DFT results

* Fe4Co6Ni5Pd (space group P1): PBEsol volume 11 Å³ per atom
* Nb2Ni3 (space group #12): r2SCAN volume 13 Å³ per atom
* Mo2SeS3 (space group #6): LDA volume 18 Å³ per atom
* Nb6Mo5Cu (space group #71): PET-OMat-S (machine-learned potential) volume 17 Å³ per atom
* Mg4ZnIn5 (space group #2): r2SCAN volume 22 Å³ per atom
* Li3PSO3 (space group #8): PBEsol volume 12 Å³ per atom
* TiIr2Ga (space group #139): SOGGA volume 14 Å³ per atom
* Ba2VO4 (space group #69): PBEsol volume 14 Å³ per atom
* In3Al2P3Sb2 (space group #44): HSE06 volume 27 Å³ per atom
* Y3LuAs2SbBi (space group #6): PET-OMat-S (machine-learned potential) volume 27 Å³ per atom
* Y3PSe2 (space group P-3m1): r2SCAN volume 24 Å³ per atom
* La3Pt2NiIn3 (space group #189): HSE06 volume 23 Å³ per atom